Within DFT (r2SCAN), a (100)-oriented surface of lithium gallium oxide (Pna2₁) is found to have a surface energy per unit area of 1.49 J m⁻². Within DFT (r2SCAN), a (001)-oriented surface of iron rhodium hydride Fe₂Rh₂H (Cmce) is found to have a surface energy per unit area of 1.24 J m⁻². A (101)-oriented surface of magnesium chromium sulfide MgCrS₂ (C2/c) was studied in DFT (r2SCAN), where its surface energy per unit area equals 0.50 J m⁻². The (10-10) surface of Li6LaAs3 (P31m) was studied in DFT (r2SCAN), where its surface energy per unit area equals 0.55 J m⁻². Within DFT (r2SCAN), a (321)-oriented surface of intermetallic Fe₃CoAl₄ (I4/mmm) is found to have a surface energy per unit area of 2.23 J m⁻². Within DFT (r2SCAN), a (111)-oriented surface of titanium vanadium carbide TiV₂C (P4/nmm) is found to have a surface energy per unit area of 2.33 J m⁻². Within DFT (r2SCAN), a (130)-oriented surface of copper nickel oxide CuNiO₃ (Cmmm) (remark: perhaps lowered by a distortion) is found to have a surface energy per unit area of 1.32 J m⁻². The (213) surface of WPt3 (I4/mmm) was studied in DFT (r2SCAN), where its surface energy per unit area equals 2.35 J m⁻². A (110)-oriented surface of lithium zinc phosphide (F4̄3m) was studied in DFT (r2SCAN), where its surface energy per unit area equals 0.67 J m⁻². A (100)-oriented surface of ScTi₁₄FeC₁₅H (I4̄m2) was studied in DFT (PBEsol), where its surface energy per unit area equals 1.82 J m⁻². Within DFT (r2SCAN), a (101̄1)-oriented surface of silver trifluoride (P6₁22) (remark: may be polar) is found to have a surface energy per unit area of 0.30 J m⁻². A (110)-oriented surface of half-Heusler LiMgBi (F4̄3m) was studied in r2SCAN+rVV10, where its surface energy per unit area equals 0.58 J m⁻². Within DFT (r2SCAN), the (041) surface of LaMn2SiC (Cmcm) is found to have a surface energy per unit area of 1.54 J m⁻². Within DFT (r2SCAN), a (111)-oriented surface of intermetallic Cs₆MgSn₈ (Pa3̄) is found to have a surface energy per unit area of 0.14 J m⁻². A (102)-oriented surface of NbSbS₃ (Pnma) was studied in r2SCAN+rVV10, where its surface energy per unit area equals 0.44 J m⁻². Within DFT (r2SCAN), the (22-3) surface of Na3Sr5Nb4V4O24 (C2) is found to have a surface energy per unit area of 1.19 J m⁻². A (100)-oriented surface of silver bismuth iron oxide Ag₃BiFe₄O₁₂ (Im3̄) was studied in DFT (r2SCAN), where its surface energy per unit area equals 1.01 J m⁻². A (113)-oriented surface of titanium tungsten cobalt boride TiW₂CoB₃ (Cmcm) (spin-restricted) was studied in DFT (r2SCAN), where its surface energy per unit area equals 3.48 J m⁻². A (112̄0)-oriented surface of Sc₃SiB₄ (P6̄m2) was studied in DFT (r2SCAN), where its surface energy per unit area equals 2.08 J m⁻². Within DFT (r2SCAN), a (110)-oriented surface of Na₂Se₂O₇ (Fdd2) is found to have a surface energy per unit area of 0.30 J m⁻². A (010)-oriented surface of titanium vanadium nitride Ti₂V₃N₅ (C2/m) was studied in DFT (r2SCAN), where its surface energy per unit area equals 1.43 J m⁻². Within DFT (r2SCAN), a (102̄)-oriented surface of FeNiSbAs (P2₁/m) is found to have a surface energy per unit area of 0.67 J m⁻². Within DFT (r2SCAN), a (101̄1)-oriented surface of strontium gold phosphide SrAuP (P6₃/mmc) is found to have a surface energy per unit area of 0.81 J m⁻². Within r2SCAN+rVV10, the (010) surface of BaSe2S (Cmm2) is found to have a surface energy per unit area of 0.61 J m⁻². A (001)-oriented surface of Cs₁₀Rb₂TiPb₅Sn₃S₄ (P1) was studied in r2SCAN+rVV10 (remark: may be polar), where its surface energy per unit area equals 0.24 J m⁻². Within DFT (r2SCAN), a (112)-oriented surface of iron aluminum germanide Fe₂AlGe (I4/mmm) is found to have a surface energy per unit area of 0.98 J m⁻². The (10-10) surface of WN (P63mc) was studied in DFT (r2SCAN), where its surface energy per unit area equals 1.78 J m⁻². Within DFT (r2SCAN), a (010)-oriented surface of Ti₃BO (Cmcm) is found to have a surface energy per unit area of 2.06 J m⁻². The (111) surface of Mn22IrB6 (Fm-3m) was studied in DFT (r2SCAN), where its surface energy per unit area equals 1.95 J m⁻². A (112̄0)-oriented surface of CuPt-type Ga₂SbAs was studied in r2SCAN+rVV10, where its surface energy per unit area equals 0.68 J m⁻². Within r2SCAN+rVV10, a (010)-oriented surface of zinc difluoride (Pbcn) is found to have a surface energy per unit area of 0.79 J m⁻². A (201)-oriented surface of NaLiRuNbO₆ (Pc) was studied in DFT (r2SCAN) (remark: perhaps lowered by a distortion), where its surface energy per unit area equals 1.03 J m⁻².